{"compound": "amorphous InGaZnO4 with a low mass density of 5.24 g cm⁻³", "system": "O atom (bonded to 1 In and 2 Ga; 3.82 Å from the defect) at an O vacancy (charge +2; the missing O was bonded to 2 Ga and 1 Zn; nearest metals Zn at 1.7 Å, Ga at 2.6 Å, Ga at 2.8 Å, Ga at 3.6 Å and Ga at 3.7 Å)", "method": "DFT (r2SCAN)", "remark": "not checked against measurements; a learned potential made the glass; includes a lasting rearrangement of the glass; without the cell's charged background, about 0.2 eV higher per unit of positive charge; with the core hole its sign may differ", "initial-state contribution to the O 1s binding energy shift from the average over O atoms in the defect-free film [eV]": 0.00, "initial-state ΔBE(O 1s) vs. the same atom without the defect [eV]": -0.17}